{"formula": "amorphous HfO2 with 6.7 OH per nm²", "case": "reaction Hf(NMe2)4 → HfC8H24N4(H)* (in which the surface's O-H bond parts, with what it took from the surface in brackets; Hf(NMe2)4 = tetrakis(dimethylamido)hafnium) at a full inhibitor layer of 1-octanethiol (bound by OctSH + OH* → C8H17S* + H2O; 4.2 per nm²), 1.19 nm² cell, gas at 10 Pa", "xc": "transition-state theory on optB88-vdW//r²SCAN+rVV10", "remark": "not checked against measurements; from a constrained structure, not a true saddle; one patch of a glass that a learned potential made; with estimated vibrations", "log10 of the rate constant of the reaction from the adsorbed state in s⁻¹ (250 °C)": -29.2}
{"formula": "bare Cu(111)", "case": "tricarbonyl(trimethylenemethane)ruthenium adsorbed on a full inhibitor layer of 1,3-diisopropylimidazol-2-ylidene (bound by IiPr → IiPr*; 1.3 per nm²), 1.48 nm² cell", "xc": "transition-state theory on optB88-vdW//r²SCAN+rVV10", "remark": "not checked against measurements; with estimated vibrations", "log10 of the rate constant of molecular desorption in s⁻¹ (150 °C)": 11.2, "log10 of the rate constant of molecular desorption in s⁻¹ (250 °C)": 12.5}
{"formula": "amorphous Ta2O5 with 4.7 OH per nm², carrying the product of O-H* + Mo(NMe2)4 → O-Mo(NMe2)3* + HNMe2 (with further changes of bonds)", "case": "reaction Mo(NMe2)2(NMe2·H)* + H2 → MoH(NMe2)(NMe2·H)* + HNMe2, lateral cell area 1.27 nm², under 10 Pa of gas", "xc": "transition-state theory on r²SCAN+rVV10", "remark": "not checked against measurements; one patch of a glass that a learned potential made; the precursor's own reaction is doubtful; the slab has a lower form", "Arrhenius activation energy of the reaction from the adsorbed state (250 °C) [eV]": 0.97, "log10 of the prefactor of the reaction from the adsorbed state in s⁻¹ (250 °C)": 11.1, "log10 of the rate constant of the reaction from the adsorbed state in s⁻¹ (250 °C)": 1.8, "log10 of the reverse rate constant in s⁻¹ (250 °C)": 5.9, "Arrhenius activation energy of desorption of the gaseous product (250 °C) [eV]": 0.66, "log10 of the prefactor of desorption of the gaseous product in s⁻¹ (250 °C)": 17.4}
{"formula": "amorphous Si3N4 with surface densities of 4.3 NH2 and 4.3 NH per nm²", "case": "reaction N-H* + Ir(MeCp)(chd) → N-Ir(chd)* + MeCpH (Ir(MeCp)(chd) = (1,3-cyclohexadiene)(methylcyclopentadienyl)iridium), 1.16 nm² supercell", "xc": "HSE06-D3(BJ)//r²SCAN+rVV10", "remark": "r2SCAN+rVV10 missed its lab check on barriers; a higher saddle may lie on the way; its edge-sharing tetrahedra may be unusually reactive; one patch of a glass that a learned potential made; the slab has a lower form", "activation barrier (from the adsorbed state) [eV]": 1.99, "transition-state energy (relative to the separated reactants) [eV]": 0.92}
{"formula": "amorphous MoO3 with 4.1 OH per nm² (a model of molybdenum's native oxide), carrying the product of O-H* + Ru(EtCp)(NC4H4) → O-Ru(EtCp)* + pyrrole", "case": "H2 adsorbed, 1.46 nm² cell, gas at 10 Pa", "xc": "transition-state theory on r²SCAN+rVV10", "remark": "not checked against measurements; one patch of a glass that a learned potential made; the precursor's own reaction is doubtful", "log10 of the equilibrium fractional coverage by the intact molecule, ignoring reactions (250 °C)": -7.4}
{"formula": "W (110), bare", "case": "(cyclopentadienyl)tris(dimethylamido)hafnium adsorbed on a full inhibitor layer of butyltrihydroxysilane (bound by Si(nBu)(OH)3 → SiC4H11O3* + ½ H2; 5.4 per nm²), less one molecule per cell,, 1.48 nm² supercell", "xc": "transition-state theory on optB88-vdW//r²SCAN+rVV10", "remark": "not checked against measurements; the reference layer relaxed to a lower form; with estimated vibrations", "Arrhenius activation energy of molecular desorption (250 °C) [eV]": 0.86, "log10 of the rate constant of molecular desorption in s⁻¹ (150 °C)": 8.8, "log10 of the rate constant of molecular desorption in s⁻¹ (250 °C)": 10.8, "log10 of the rate constant of molecular desorption in s⁻¹ (350 °C)": 12.1}
{"formula": "amorphous WO3 with 4.1 OH per nm² (a model of tungsten's native oxide), carrying the product of MoF6 → MoF5* + F*", "case": "reaction MoF5* + H2 → MoHF4* + HF, lateral cell area 1.46 nm², under 10 Pa of gas", "xc": "transition-state theory on ωB97M-V//r²SCAN+rVV10", "remark": "not checked against measurements; a higher saddle may lie on the way; an unconfirmed saddle; one patch of a glass that a learned potential made; the precursor's own reaction is doubtful", "log10 of the net rate per site in s⁻¹, ignoring competing reactions (150 °C)": -17.5, "log10 of the net rate per site in s⁻¹, ignoring competing reactions (250 °C)": -13.7, "log10 of the net rate per site in s⁻¹, ignoring competing reactions (350 °C)": -11.2, "log10 of the net rate per site in s⁻¹, ignoring competing reactions (450 °C)": -9.3}
{"formula": "0.25 ML O(hcp)/Ru(0001) in the (2×2) phase", "case": "methoxo(methyl)bis(methylcyclopentadienyl)hafnium adsorbed, 1.01 nm² supercell", "xc": "r²SCAN+rVV10", "remark": "not checked against measurements; crowded by its periodic images", "molecular adsorption energy (negative if bound) [eV]": -1.92}
{"formula": "a-Al2O3 surface covered with fluorine at 7.2 atoms/nm²", "case": "reaction HfCl4 → HfCl3* + Cl* at a full inhibitor layer of (dimethylamino)trimethylsilane (bound by SiMe3(NMe2) → SiMe3(NMe2)*; 0.9 per nm²), 1.11 nm² supercell", "xc": "ωB97M-V//r²SCAN+rVV10", "remark": "not checked against measurements; from a constrained structure, not a true saddle; one patch of a glass that a learned potential made; the slab has a lower form", "transition-state energy (relative to the separated reactants) [eV]": -0.92, "activation barrier (from the adsorbed state) [eV]": 0.61, "shift of the transition-state energy by the inhibitor (inhibited less uninhibited surface, each at its best site) [eV]": 0.59}
{"formula": "hydroxylated hexagonal La2O3(0001) slab with a surface OH concentration of 10.0 nm⁻²", "case": "reaction [C4H9S]* + MoO2Cl2 → Cl* + [C4H9S]MoO2Cl at a full inhibitor layer of butanethiol (bound by BuSH + OH* → C4H9S* + H2O; 5.8 per nm²), lateral cell area 1.20 nm², under 10 Pa of gas", "xc": "transition-state theory on rev-vdW-DF2//r²SCAN+rVV10", "remark": "not checked against measurements; from a constrained structure, not a true saddle; the constraint may raise the top; the slab has a lower form; the surface has many forms, and lower ones may exist; with estimated vibrations", "Arrhenius activation energy of the reaction from the adsorbed state (400 °C) [eV]": 1.55, "log10 of the rate constant of the reaction from the adsorbed state in s⁻¹ (400 °C)": -0.4, "log10 of the reaction probability per collision (400 °C)": -16.0}
{"formula": "pristine (100) surface of TiN", "case": "trihydrido(trimethylamine)aluminium adsorbed, 1.16 nm² supercell", "xc": "r²SCAN+rVV10", "remark": "its electronic state is in doubt", "shortest distance from the molecule's Al to the surface's N [Å]": 1.99, "shortest distance from the molecule's H to the surface's Ti [Å]": 1.93, "elongation of the molecule's most stretched Al-N bond on adsorption [%]": 5, "net Bader charge of the adsorbed molecule [e]": 0.13}
{"formula": "wurtzite-structure (B4) CoO(0001) with 5.7 bridging OH per nm², standing in for the native oxide of cobalt", "case": "reaction Ru(tmm)(CO)3 → C7H5O3Ru* + H* (by C-H scission, and then H2O leaves to the gas; Ru(tmm)(CO)3 = tricarbonyl(trimethylenemethane)ruthenium) at a full inhibitor layer of aniline (bound by aniline + OH* → C6H6N* + H2O; 3.6 per nm²), less one molecule per cell,, lateral cell area 1.40 nm², under 10 Pa of gas", "xc": "transition-state theory on HSE06-D3(BJ)//r²SCAN+rVV10", "remark": "not checked against measurements; an unconfirmed saddle; with estimated vibrations", "Arrhenius activation energy of the reaction from the adsorbed state (250 °C) [eV]": 1.04, "log10 of the rate constant of the reaction from the adsorbed state in s⁻¹ (250 °C)": 1.9, "log10 of the reaction probability per collision (250 °C)": -10.3}
{"formula": "Ir (111), bare", "case": "reaction Ru(EtCp)2 → Ru(EtCp)* + EtCp* (Ru(EtCp)2 = bis(ethylcyclopentadienyl)ruthenium) at a full inhibitor layer of (dimethylamino)trimethylsilane (bound by SiMe3(NMe2) → SiC5H14N* + ½ H2; 1.9 per nm²), 1.59 nm² supercell", "xc": "rev-vdW-DF2//r²SCAN+rVV10", "remark": "not checked against measurements; the inhibitors move aside, over an unknown barrier", "reaction energy (from the separated reactants to the adsorbed products) [eV]": 1.81}
{"formula": "Si0.5Ge0.5(100), with OH on each dimer's Si and H on its Ge, on alternate sides of the row", "case": "reaction O-H* + HfCl4 → O-HfCl3* + HCl, 1.22 nm² cell, gas at 10 Pa", "xc": "transition-state theory on HSE06-D3(BJ)//r²SCAN+rVV10", "remark": "not checked against measurements; one random arrangement of the alloy", "Arrhenius activation energy of desorption of the gaseous product (250 °C) [eV]": 0.39, "log10 of the rate constant of desorption of the gaseous product in s⁻¹ (250 °C)": 11.8}
{"formula": "disordered RuO2/Ru(0001) with 3.8 OH nm⁻², a stand-in for ruthenium's native oxide", "case": "reaction Ru(chd)(CO)3 → Ru(CO)3* + chd* (Ru(chd)(CO)3 = tricarbonyl(1,3-cyclohexadiene)ruthenium), 1.57 nm² supercell", "xc": "optB88-vdW//r²SCAN+rVV10", "remark": "not checked against measurements; its electronic state is in doubt; one patch of a glass that a learned potential made", "reaction energy (from the separated reactants to the adsorbed products) [eV]": -0.92}
{"formula": "amorphous SiO2 with 4.1 OH/nm²", "case": "reaction OH* + Si(OH)(OtBu)3 → C12H27O4Si* + H2O (Si(OH)(OtBu)3 = tris(tert-butoxy)(hydroxy)silane) at a full inhibitor layer of (dimethylamino)trimethylsilane (bound by SiMe3(NMe2) + H* → SiC3H9* + C2H7N; 2.8 per nm²), 1.45 nm² supercell", "xc": "rev-vdW-DF2//r²SCAN+rVV10", "remark": "not checked against measurements; one patch of a glass that a learned potential made; the slab has a lower form", "transition-state energy (relative to the separated reactants) [eV]": 2.33, "activation barrier (from the adsorbed state) [eV]": 3.00, "shift of the transition-state energy by the inhibitor (inhibited less uninhibited surface, each at its best site) [eV]": 2.28, "reaction energy (from the separated reactants to the separated products) [eV]": 2.20}
{"formula": "Co (0001), bare", "case": "HfCl4 adsorbed on a full inhibitor layer of butylphosphonic acid (bound by BuPO3H2 → PC4H10O3* + ½ H2; 5.4 per nm²), less one molecule per cell,, 1.47 nm² supercell", "xc": "transition-state theory on optB88-vdW//r²SCAN+rVV10", "remark": "not checked against measurements; with estimated vibrations", "log10 of the rate constant of molecular desorption in s⁻¹ (150 °C)": 9.1, "log10 of the rate constant of molecular desorption in s⁻¹ (250 °C)": 10.5, "log10 of the rate constant of molecular desorption in s⁻¹ (350 °C)": 11.5}
{"formula": "NiSi(010) without adsorbates, in the Pnma convention that takes b as the shortest axis", "case": "reaction MoO2Cl2 → MoOCl2* + O*, lateral cell area 1.13 nm², under 10 Pa of gas", "xc": "transition-state theory on rev-vdW-DF2//r²SCAN+rVV10", "remark": "this method missed its lab check on sticking probabilities; a structure isn't fully relaxed; includes a rearrangement of the surface; other bonds change too; the adsorbed molecule has a nearly broken bond; the slab has a lower form", "log10 of the rate constant of the reaction from the adsorbed state in s⁻¹ (250 °C)": -1.6}
{"formula": "hydroxylated rutile SnO2(110) with terminal and bridging OH at 4.7 and 4.7 per nm² respectively", "case": "reaction O-H* + Ru(EtCp)2 → O-Ru(EtCp)* + EtCpH (Ru(EtCp)2 = bis(ethylcyclopentadienyl)ruthenium) at a full inhibitor layer of (dimethylamino)trimethylsilane (bound by SiMe3(NMe2) + H* → SiC3H9* + C2H7N; 2.3 per nm²), less one molecule per cell,, lateral cell area 1.29 nm², under 10 Pa of gas", "xc": "transition-state theory on HSE06-D3(BJ)//r²SCAN+rVV10", "remark": "not checked against measurements; sensitive to the slab's thickness; with estimated vibrations", "Arrhenius activation energy of desorption of the gaseous product (250 °C) [eV]": 1.44, "log10 of the rate constant of desorption of the gaseous product in s⁻¹ (250 °C)": 3.4}
{"formula": "bare Mo(110)", "case": "reaction Mo(cht)(CO)3 → Mo(cht)(CO)2* + CO* (Mo(cht)(CO)3 = tricarbonyl(cycloheptatriene)molybdenum) at a full inhibitor layer of acetic acid (bound by AcOH → C2H3O* + O* + ½ H2; 3.9 per nm²), less one molecule per cell,, 1.54 nm² cell, gas at 10 Pa", "xc": "transition-state theory on rev-vdW-DF2//r²SCAN+rVV10", "remark": "not checked against measurements; a higher saddle may lie on the way; the product can fall back, so it assumes a further step that takes 1 s; with estimated vibrations", "log10 of the net rate per site in s⁻¹, ignoring competing reactions (150 °C)": 0.6, "log10 of the net rate per site in s⁻¹, ignoring competing reactions (250 °C)": -1.3, "log10 of the net rate per site in s⁻¹, ignoring competing reactions (350 °C)": -3.8}
{"formula": "Pt (111), bare", "case": "reaction HfCl4 → HfCl3* + Cl* at a full inhibitor layer of pyridine (bound by pyridine → C5H4N* + ½ H2; 4.2 per nm²), less one molecule per cell,, 1.67 nm² supercell", "xc": "rev-vdW-DF2//r²SCAN+rVV10", "remark": "not checked against measurements; the inhibitors move aside, over an unknown barrier; the top may be a constrained point on the way into the layer", "transition-state energy (relative to the separated reactants) [eV]": -0.29, "shift of the transition-state energy by the inhibitor (inhibited less uninhibited surface, each at its best site) [eV]": 0.92}